DFT results

Task: estimate the GGA-PBEsol result for diffusion of the pair of substitutional Si and a vacancy on Ta sites along the (0001) twin boundary in WC-type TaN (remark: not checked against measurements; not relaxed in its magnetic state).
Answer: defect formation energy at the boundary minus that of the same defect in bulk TaN -1.10 eV